Computed values

At the PET-OMAD-S+D3(BJ) (machine-learned potential) level, In$_{8}$PAs$_{5}$Sb$_{2}$ (R3m, rhombohedral) (remark: metallic, and in good metals electrons carry most of the heat; the lattice part leaves out scattering by electrons, so may be too high) shows a lowest ω$_{opt}$(Γ) (< 0 if imaginary) of 19.58 1/cm, a directionally averaged lattice thermal conductivity κ$_{L}$ at 300 K of 4.997 W/(m·K), a phonon thermal conductivity perpendicular to the c-axis at 300 K of 5.564 W/(m·K), a κ$_{L}$ along the c axis at 300 K of 3.865 W/(m·K) and a lattice thermal conductivity (κ$_{xx}$ + κ$_{yy}$ + κ$_{zz}$)/3 at 300 K with one isotope per element of 5.004 W/(m·K).
According to PBEsol, ZrTi$_{3}$Ag$_{4}$ (P4mm, tetragonal) has a V/N of 17.2 Å^3/atom.
According to r²SCAN, Ta$_{2}$W$_{2}$Ti (C2/m, monoclinic) has a density of electronic states g(E) within roughly 0.2 eV on either side of the Fermi level of 0.968 states/eV per atom.
At the PET-MAD-S 1.6 (machine-learned potential) level, HfPtAuCu (I$\bar{4}$m2, tetragonal) shows a lowest ω$_{opt}$(Γ) (< 0 if imaginary) of 98.32 1/cm.
According to r²SCAN, NiPd$_{3}$O$_{4}$ (Fmmm, orthorhombic) has a v$_{L}$ (polycrystal) of 5.605 km s⁻¹, a polycrystalline transverse sound velocity of 2.323 km s⁻¹ and a Θ$_{D}$ (elastic) of 343.6 K.
According to SevenNet-l3i5 (machine-learned potential), Co$_{2}$RhNi$_{3}$Sc$_{6}$ (Immm, orthorhombic) (remark: without LO-TO splitting) has a highest-frequency Γ mode without LO–TO splitting of 281 1/cm.
According to HSE06, CaFe$_{2}$Si$_{2}$ (I4/mmm, tetragonal) (+2% strain along the [100] axis, no transverse cell relaxation) (remark: doubtful) has a lowest ω$_{opt}$(Γ) (< 0 if imaginary) of 137.4 1/cm.
According to optB86b-vdW, NaMgAsO$_{4}$ (I$\bar{4}$, tetragonal) (at a pressure of 20 GPa) has a V/N of 11.1 Å^3/atom.
According to HSEsol, ZnAu$_{3}$ (Pm$\bar{3}$m, cubic) has a C$_{44}$ of 41.06 GPa, a Poisson's ratio ν$_{H}$ in the Hill approximation of 0.419, a v$_{L}$ (polycrystal) of 3.403 km s⁻¹, a polycrystalline transverse sound velocity of 1.267 km s⁻¹ and a Θ$_{D}$ (elastic) of 169.2 K.
According to rMS-RPBEl, Be$_{2}$Sn$_{2}$PAs$_{3}$ (C2, monoclinic) has a calculated energy band gap of 0.93 eV.
According to HSE06+D3(BJ), HSbS$_{2}$ (C2/m, monoclinic) has a calculated lowest direct bandgap of 2.198 eV, a hole conductivity effective mass (directional harmonic mean) of 0.652 m_0, a Voigt–Reuss–Hill shear modulus of 11.73 GPa, a Young's modulus E in the Hill approximation of 30.07 GPa and a Poisson's ratio ν$_{H}$ in the Hill approximation of 0.281.
According to PET-MAD-S 1.6 (machine-learned potential), HfInZn (P4/nmm, tetragonal) (remark: doubtful: the cell is unstable against strain in DFT) has a C$_{11}$ of 106.9 GPa, a C$_{12}$ of 40.37 GPa, a C$_{13}$ of 57.53 GPa, a C$_{33}$ of 80.57 GPa and a C$_{44}$ of -35.50 GPa.
According to r²SCAN, Na$_{3}$InI$_{2}$Cl$_{4}$ (P$\bar{1}$, triclinic) ((001)-plane biaxial strain: +3%, cell clamped out of plane) has an energy difference ΔE with respect to the unstrained lattice of 6.322 meV atom⁻¹ and an average in-plane stress (σ$_{xx}$ + σ$_{yy}$)/2 (tensile > 0) of 1.047 GPa.
According to HLE17, CoBi$_{2}$O$_{6}$ (P$\bar{3}$1m, trigonal) (+2.4% strain along the [0001] axis, no transverse cell relaxation) has a magnetic moment of 0.33 μ_B/atom.
According to optB88-vdW, AgZnSH (R$\bar{3}$m, rhombohedral) has a formation energy per atom of -0.15 eV per atom.
At the PBEsol level, Sc$_{4}$Ru$_{3}$In (P4/mmm, tetragonal) shows a formation energy per atom of -0.52 eV per atom.